DFT results

Compound; Symmetry; System; Theory; Remark; Result
rhombohedral GaInO4Zn; R3m; Be_In, chemically ordered cell, 1E20 defects/cc, each of charge -1, Be relaxes away from the substitutional site, carrier scattering of phonons omitted, single-mode RTA, 300 K; PBEsol (partly with r2SCAN force constants) + T-matrix and Boltzmann transport; "the same calculation in r2SCAN missed its lab check on dopants that give free carriers; the defect's scattering is probably a little low; the real, disordered material conducts heat much less well"; "50% accumulation frequency of the lattice thermal conductivity 1.3 THz; phonon MFP at 50% thermal conductivity accumulation 250 nm"
amorphous SiO2 with 4.1 OH per nm²; -; "reaction O-[C8H11O2Si]* + HfCl4 → O-HfCl3* + [C8H11O2Si]Cl at a full inhibitor layer of trimethoxy(phenyl)silane (bound by SiPh(OMe)3 + H* → SiC8H11O2* + CH4O; 2.1 per nm²), less one molecule per cell,, 1.45 nm² cell, gas at 10 Pa"; transition-state theory on ωB97M-V//r2SCAN+rVV10; "not checked against measurements; one patch of a glass that a learned potential made; the reference layer relaxed to a lower form; the slab has a lower form; with estimated vibrations"; "log₁₀ of the net reaction rate per surface site (s⁻¹) at 150 °C, side reactions ignored -15.3; log₁₀ of the net reaction rate per surface site (s⁻¹) at 250 °C, side reactions ignored -10.0; log₁₀ of the net reaction rate per surface site (s⁻¹) at 350 °C, side reactions ignored -8.0"